{"formula": "bare (100)-oriented copper surface", "case": "surface Cu atom (bonded to 8 Cu, and to N of the adsorbate; level with the adsorbate-free surface's top heavy atom; one of 4 alike) beside reacted NF3 (split into FN (on Cu) and 2 × F (on Cu)), adsorbate coverage of 0.99 per nm²", "xc": "r²SCAN+rVV10", "remark": "other products may be lower", "d_min(Cu–Cu) [Å]": 2.48, "longest Cu–Cu bond length [Å]": 2.60, "Cu–N bond length to the adsorbate [Å]": 1.97}